Simulation summary

According to PBEsol+D3(BJ), Zn5S3Te2 (I-4m2) has a CBM effective mass of 0.13 mₑ.
At the GGA-PBEsol level, calcium titanate (Pm-3m) (in the unit cell of PbTiO3) shows a mean nearest-neighbour (NN) spacing of 2.123 Å and an average distance from the Ca site to its 12 nearest neighbors of 2.773 Å.
At the GGA-PBEsol level, Sn3S2Se (P-3m1) shows a mean atomic volume of 24.4 Å³/atom.
According to GGA-PBE, TaVSe5 (I4mm) has a mean atomic volume of 37.8 Å³/atom.
At the GGA-PBEsol level, LiNbO3-type lithium tantalate (uniaxially strained by +0.8% along [0001]) shows a unit-cell edge length a of 5.128 Å, a lattice constant c of 13.88 Å, a ρ_calc of 7.435 g/cm^3, a mean nearest-neighbour (NN) spacing of 1.940 Å, a distance from lithium to the closest atom in its first coordination shell of 2.040 Å and a longest center-to-vertex distance in the Li coordination polyhedron of 2.278 Å. In the lab, unstrained LiTaO3 (R3c) shows a density of 7450 kg/m³ (single crystal, trigonal 3m). In the lab, unstrained LiTaO3 (rhombohedral, R3c) shows a = 5.153, c = 13.755 Å.
According to GGA-PBE, the Co-Au-Al compound CoAuAl6 (P-6m2) has a mean atomic volume of 16.0 Å³/atom.
According to r²SCAN, niobium(V) oxide (P2/m) (remark: doubtful) has a CBM effective mass of 0.68 mₑ. In the lab, Nb2O5 (phase not stated) shows an electron mass of 3 m_e (density-of-states).
At the GGA-PBEsol level, yttrium indium nitride (YInN2) (Pm) shows a CBM effective mass of 0.15 mₑ.